Calculations on Cu2 In2 S3 Se3 Sr2 in Cm with PBEsol yield a mixing enthalpy with respect to Cmcm SrCuInS₃ and Cmcm SrCuInSe₃ of 4.962 meV/atom.